compound  functional  remark  result
surface reaction CH$_{2}$CHCH$_{2}$_ads → CH$_{2}$CHCH_ads + H_ads on CoAl(110), Al/Co termination  harmonic transition-state theory on r²SCAN+rVV10//rev-vdW-DF2  the same calculation in rev-vdW-DF2 missed its lab check on barriers; the slab's lower magnetic state isn't used  log10 k$_{fwd}$ (s⁻¹) at 200 °C 8.9; log10 k$_{fwd}$ (s⁻¹) at 300 °C 9.5; log10 k$_{fwd}$ (s⁻¹) at 400 °C 10.0; 300 °C reverse rate constant per site at unit coverages, log10(k/s⁻¹) 6.8
SiBr$_{2}$I$_{2}$/TiSi(210) adsorption system (Si-terminated surface, crystal axes chosen so that b < c < a)  detailed balance with unit sticking on optB88-vdW//rev-vdW-DF2  the same calculation in rev-vdW-DF2 missed its lab check on binding energies; an adsorbate has partly split; some starts fell apart, so it may be short-lived  common logarithm of the desorption rate coefficient k$_{des}$ in s⁻¹ at 200 °C -6.3; common logarithm of the desorption rate coefficient k$_{des}$ in s⁻¹ at 300 °C -2.3; common logarithm of the desorption rate coefficient k$_{des}$ in s⁻¹ at 400 °C 0.5